At the r2SCAN meta-GGA level, Ti4AlC2P [#187] shows an E_form of -0.94 eV/atom.